Calculated properties

[binary-encounter-Bethe (BEB) theory on G0W0 levels//ωB97X-D3(BJ)] gaseous Ga(OH2), name: aquagallium (remark: not checked against measurements): electron-impact total ionization cross section (TICS) at 50 eV = 7.27 Å², electron-impact total ionization cross section (TICS) at 70 eV = 7.27 Å², electron-impact total ionization cross section (TICS) at 100 eV = 6.87 Å², electron-impact total ionization cross section (TICS) at 200 eV = 5.47 Å², electron-impact total ionization cross section (TICS) at 500 eV = 3.40 Å², electron-impact total ionization cross section (TICS) at 1000 eV = 2.16 Å²
[r2SCAN-D4//ωB97X-D3(BJ)] metathesis reaction Co(CH2CHCH2)(CO)3 + SiCl4 → CoCl(CO)3 + SiCl3CH2CHCH2 in the gas phase (remark: not checked against measurements): relative enthalpy of the triplet transition state for step 2 of 2 at 298 K (separated reactants = 0) = 157.6 kJ mol⁻¹